With SG4, we obtain for kotulskite (palladium monotelluride) in P6$_{3}$/mmc a N(E) within ~0.4 eV of E$_{F}$ of 0.484 states/eV per atom.
With BEEF-vdW, we obtain for Sc$_{6}$Ge$_{2}$PTe$_{3}$ in C2/m a N(E) within ~0.4 eV of E$_{F}$ of 0.304 states/eV per atom.
Calculations on a Zr substitutional on Ta (site 2 of 3) in TiTa$_{5}$Al$_{2}$C$_{4}$ in P$\bar{3}$m1 (substitution level 1/20) with DFT-PBEsol yield a N(E) within ~0.4 eV of E$_{F}$ of 0.271 states/eV per atom.
Calculations on Hf$_{2}$Ti$_{3}$CN$_{4}$ in I4mm with DFT (r2SCAN) yield a N(E) within ~0.4 eV of E$_{F}$ of 0.361 states/eV per atom.
With SOGGA, we obtain for a neutral W vacancy (site 1 of 3) in VW3CN3 in P3m1 (32-atom cell) a N(E) within ~0.4 eV of E$_{F}$ of 0.403 states/eV per atom.
Calculations on a Bi substitutional on Ir in TaIrSi in Pnma (substitution level 1/8) with DFT-PBEsol yield a N(E) within ~0.4 eV of E$_{F}$ of 0.445 states/eV per atom.
Calculations on LaPtIn$_{3}$ in I4mm with r²SCAN+D3(BJ)-ATM yield a N(E) within ~0.4 eV of E$_{F}$ of 0.434 states/eV per atom.
Calculations on a H substitutional on N (site 6 of 6) in HfZr$_{4}$NbN$_{6}$ in P3m1 (substitution level 1/18) with optB88-vdW yield a N(E) within ~0.4 eV of E$_{F}$ of 0.318 states/eV per atom.
With DFT-PBEsol, we obtain for a Hg substitutional on Al in LaZn$_{2}$Al$_{2}$ in I4/mmm (substitution level 1/10) a N(E) within ~0.4 eV of E$_{F}$ of 0.362 states/eV per atom.
With vdW-DF2, we obtain for a S substitutional on O (site 4 of 4) in Ba$_{2}$V$_{5}$O$_{9}$ in P4/mmm (substitution level 1/18) a N(E) within ~0.4 eV of E$_{F}$ of 0.423 states/eV per atom.
With HSE03, we obtain for a neutral Sc-on-Al antisite in Sc3RuAl2 in P4/mmm (24-atom cell) a N(E) within ~0.4 eV of E$_{F}$ of 0.406 states/eV per atom.
Calculations on an Au substitutional on Pt in L12 Pt$_{3}$Sn in Pm$\bar{3}$m (x_Au = 3.7%) with WC yield a N(E) within ~0.4 eV of E$_{F}$ of 0.313 states/eV per atom.
With hybrid DFT (HSE06), we obtain for a Cd substitutional on Pd in Zr$_{2}$PdAu$_{3}$ in P4mm (substitution level 1/4) a N(E) within ~0.4 eV of E$_{F}$ of 0.335 states/eV per atom.
With DFT (LDA), we obtain for MgCrIn$_{5}$ in P4/mmm a N(E) within ~0.4 eV of E$_{F}$ of 0.484 states/eV per atom and a maximum spin magnetic moment on a single atom of 3.126 μB.
Calculations on a Fe substitutional on Co (site 5 of 7) in CoCu in P3m1 (x_Fe = 14.3%) with DFT (LDA) yield a N(E) within ~0.4 eV of E$_{F}$ of 0.920 states/eV per atom, a spin polarisation near the Fermi level of -42.38 %, a total spin moment m$_{s}$ of the cell of 10.91 μB and a maximum spin magnetic moment on a single atom of 2.013 μB.
Calculations on Au$_{2}$CuSnTe$_{4}$ in I$\bar{4}$2m with DFT (r2SCAN) yield a N(E) within ~0.4 eV of E$_{F}$ of 0.392 states/eV per atom.
With hybrid DFT (HSE06), we obtain for W substituting for Si in A15 Mo3Si in Pm-3n (1 in 8) a N(E) within ~0.4 eV of E$_{F}$ of 0.460 states/eV per atom.
With DFT (r2SCAN), we obtain for La$_{5}$Si$_{2}$Sb in Fmmm a N(E) within ~0.4 eV of E$_{F}$ of 1.097 states/eV per atom.
Calculations on a Zn substitutional on Ni in TiNiAg in I4mm (substitution level 1/9) with hybrid DFT (HSE06) yield a N(E) within ~0.4 eV of E$_{F}$ of 0.303 states/eV per atom.
Calculations on a neutral Mo monovacancy (next to 2 Mo and 6 Nb) in Nb$_{3}$Mo$_{5}$ in Im$\bar{3}$m (calculated in a cell of 32 atoms) with HISS yield a N(E) within ~0.4 eV of E$_{F}$ of 0.558 states/eV per atom.
With DFT (LDA), we obtain for a neutral Ge monovacancy in Ti$_{3}$VSi$_{2}$Ge$_{2}$ in Pmmm (calculated in a cell of 32 atoms) a N(E) within ~0.4 eV of E$_{F}$ of 0.761 states/eV per atom.
With DFT-PBEsol, we obtain for a neutral Ge monovacancy (site 2 of 6) in PbSi$_{5}$Ge$_{6}$ in P3m1 (calculated in a cell of 36 atoms) a N(E) within ~0.4 eV of E$_{F}$ of 0.182 states/eV per atom.
With DFT-PBEsol, we obtain for EuAg$_{4}$In$_{8}$ in C2/m a N(E) within ~0.4 eV of E$_{F}$ of 0.574 states/eV per atom, a spin polarisation near the Fermi level of 40.85 % and a maximum spin magnetic moment on a single atom of 6.886 μB.
Calculations on a Sb substitutional on Nb in Zr$_{3}$NbC$_{2}$N$_{2}$ in P$\bar{6}$m2 (substitution level 1/4) with MS0 yield a N(E) within ~0.4 eV of E$_{F}$ of 0.316 states/eV per atom.